Computed values

- PdCu3Zn4 (P4/mmm): r²SCAN lightness in the CIE L*a*b* color space 94, CIE a* -10, b* (CIELAB color) 44, colour coordinate C* (CIELAB) 45
- Sc6Ni5Ge (Cmmm): r²SCAN lightness in the CIE L*a*b* color space 66, CIE a* 1, b* (CIELAB color) -6, colour coordinate C* (CIELAB) 6